| crystal | space group | theory | remark | result | experiment |
|---|---|---|---|---|---|
| Cu₃Sn(021) covered by K(110) | - | r2SCAN+rVV10 | - | work of separation 1.01 J/m²; shortest distance across 3.12 Å; contact potential -2.10 eV | - |
| spinel-structured ZnGa₂O₄(001)–Ni(001) interface | - | r2SCAN+rVV10 with HSE06 band edges | - | electron barrier 1.09 eV | - |
| I-42d CuGaSe2(110) on I-42d ZnGeP2(110) | - | r2SCAN+rVV10 | - | work of separation 1.58 J/m²; shortest distance across 2.20 Å; interface dipole -0.122 eV | - |
| monoclinic HfO₂(101̄) covered by HfSiS(001) | - | r2SCAN+rVV10 | - | shortest distance across 2.21 Å; interface dipole 0.383 eV | - |
| interface of Al₀.₃₇₅In₀.₆₂₅P with ZnTe₀.₇₅Se₀.₂₅ grown on In₀.₄₃₇₅Ga₀.₅₆₂₅As(110) | - | HSE06+SOC | this method failed a lab check: barrier for electrons | electron barrier from the first layer into the second 0.432 eV | - |
| TaRe₂Al | Fm3̄m, No. 225 | r²SCAN | - | density 15.80 g/cm³; cohesive energy 6.95 eV/atom; states at Fermi level 0.764 per eV per atom | - |
| cubic ZnS(110) covered by SrO(100) | - | r2SCAN+rVV10 with HSE06 band edges | - | valence offset (film less substrate) -0.483 eV; conduction offset (film less substrate) 0.888 eV | - |
| MgAl₂Se₄(0001) covered by GaAs(111)B | - | r2SCAN+rVV10 with HSE06 band edges | - | valence offset (film less substrate) 1.78 eV; conduction offset (film less substrate) 1.12 eV | - |
| MoO₃(100) covered by Ru(101̄0) | - | r2SCAN+rVV10 | - | shortest distance across 1.89 Å; interface dipole -1.79 eV | - |
| YPaC3 | P4/nmm | r²SCAN | - | density 7.77 g/cm³; cohesive energy 7.09 eV/atom; states at Fermi level 0.38 per eV per atom | - |
| Mo(100)/HfSiO₄(110), coincidence cell 3 | - | r2SCAN+rVV10 with HSE06 band edges | this method failed a lab check: a barrier's change between two metals on one substrate | electron barrier 2.25 eV; hole barrier 5.04 eV | - |
| Pnma Li3PO4(100) on P63mc AlN(10-10) | - | r2SCAN+rVV10 | - | work of separation 2.32 J/m²; shortest distance across 1.90 Å; interface dipole -2.48 eV | - |
| CsCuO(110) covered by BaF₂(111) | - | r2SCAN+rVV10 | - | work of separation 0.203 J/m²; shortest distance across 3.03 Å; interface dipole 0.616 eV | - |
| CaO(100) covered by ZrN(100) | - | r2SCAN+rVV10 | this method failed a lab check: work of separation | work of separation 2.55 J/m² | - |
| CdZnTe₂(001) [zincblende (100)] covered by NaBr(100) | - | r2SCAN+rVV10 with HSE06 band edges | - | valence offset (film less substrate) -2.81 eV; conduction offset (film less substrate) 1.00 eV | - |
| AlAsO₄(0001) covered by Ba₅Ta₄O₁₅(0001) | - | r2SCAN+rVV10 with HSE06 band edges | - | valence offset (film less substrate) 1.67 eV; conduction offset (film less substrate) -0.214 eV | - |
| BiTaO₄(010) covered by CuAl₂(110) | - | r2SCAN+rVV10 | - | shortest distance across 1.80 Å; interface dipole 1.24 eV | - |
| InAs(110) with a NbSi₂ overlayer | - | r²SCAN | - | interface energy 1.56 J/m² | - |
| SrTiO₃(110) covered by NdScO₃(100) | - | r2SCAN+rVV10 with HSE06 band edges | 4f levels left out | valence offset (film less substrate) -0.240 eV; conduction offset (film less substrate) 2.54 eV | - |
| SrGeTeO₆(0001) covered by tetragonal GeO₂(101) | - | r2SCAN+rVV10 with HSE06 band edges | - | valence offset (film less substrate) -2.34 eV; conduction offset (film less substrate) -3.84 eV | - |
| Al(111) covered by ScAl₃(111), coincidence cell 2 | - | r2SCAN+rVV10 | - | work of separation 2.34 J/m²; shortest distance across 2.83 Å; contact potential 0.298 eV | - |
| Ca(111)/AlN(101̄0) | - | r2SCAN+rVV10 with HSE06 band edges | this method failed a lab check: a barrier's change between two metals on one substrate | electron barrier 2.24 eV; hole barrier 3.41 eV | - |
| cubic ZnS(111)A covered by CdCl₂(0001) | - | r2SCAN+rVV10 | - | work of separation 0.297 J/m²; shortest distance across 2.98 Å; interface dipole -0.483 eV | - |
| Pd₃S(001) covered by Cu(100), coincidence cell 4 | - | r2SCAN+rVV10 | - | work of separation 2.90 J/m²; shortest distance across 2.50 Å; contact potential -0.277 eV | - |
| CsS(011) covered by CsF(100) | - | r2SCAN+rVV10 | - | work of separation 0.231 J/m²; shortest distance across 3.04 Å; interface dipole 0.0836 eV | - |
| F-43m InP(110) on Fm-3m RbH(110), fit 2 | - | r2SCAN+rVV10 | - | work of separation 1.15 J/m²; shortest distance across 1.87 Å; interface dipole 3.23 eV | - |
| PbS(110) covered by LaScO₃(001) | - | r2SCAN+rVV10 | - | work of separation 1.08 J/m²; shortest distance across 2.29 Å; interface dipole -0.426 eV | - |
| NdN(100) covered by InP(100) | - | r2SCAN+rVV10 | - | work of separation 1.47 J/m²; shortest distance across 1.72 Å; interface dipole 1.34 eV | - |
| AlB2-type zirconium diboride | P6/mmm, No. 191 | r²SCAN | - | formation energy -1.06 eV/atom | formation enthalpy -322.59 kJ/mol (298 K) |
| AlN(0001)A covered by Hf(0001), coincidence cell 3 | - | r2SCAN+rVV10 | - | shortest distance across 2.03 Å; interface dipole -0.505 eV | - |
| TiO₂(101) [I4₁/amd] covered by LaNbO₄(010) | - | r2SCAN+rVV10 with HSE06 band edges | - | valence offset (film less substrate) -0.297 eV; conduction offset (film less substrate) 1.37 eV | - |
| Si(111) with an YSi overlayer | - | r²SCAN | - | interface energy 0.845 J/m² | - |